Compound & Symmetry & Theory & Density [g/cm³] & Mean distance to the nearest neighbour [Å] & Lattice constant a [Å] & Lattice constant b [Å] & Lattice constant c [Å] & Mean distance from Sn to its 10 nearest neighbours [Å] \\
\hline
Pd4SnPb & Pmn21, no. 31 & DFT-PBEsol & 12.23 & 2.714 & 4.195 & 5.791 & 8.399 & 2.799 \\